First-principles data

Q: What does PBE give for zirconium titanate (100) (I4̄m2) (slab thickness = 3.9 Å) (remark: doubtful: it includes the strain energy of another functional's geometry)?
A: The surface energy is 0.6 J/m².

Task: estimate the r2SCAN result for the (001) surface of wolframite InTaO4 (P2/c) (7.8 Å film).
Answer: surface energy 1.6 J/m²